Compound & Space group & Case & Theory & Result \\
\hline
ilmenite-type LiNbO3 & R-3 & +2% biaxial strain in the (11-20) plane, other dimensions held & CHGNet 0.3.0 (machine-learned potential) & elastic strain energy 3.738 meV per atom; mean in-plane normal stress in the tension-positive convention 2.416 GPa \\
Li$_{2}$Ga$_{2}$SeTe$_{3}$ & C2, monoclinic & - & HSE06 & calculated direct band gap 2.629 eV \\